DFT results

crystal & system & functional & remark & N 1s XPS binding energy referred to the vacuum level of the surface before adsorption and calibrated to a single measured peak [eV] \\
\hline
am-InGaZnO$_4$ with a surface OH concentration of 6.9 per nm² & N atom (in C6H18N3Ti; bonded to 2 C and Ti, and to Ga of the surface) of the adsorbed product of the step O-H* + Ti(NMe2)4 → O-Ti(NMe2)3* + HNMe2, surface coverage 0.86 nm⁻² & PBEsol ΔSCF on r²SCAN+rVV10 geometries & its lab check passed, but had no case like this; one small patch, and a learned potential made the glass; the surface is metastable, as it has a lower form; the product may have lower forms & 403.48 \\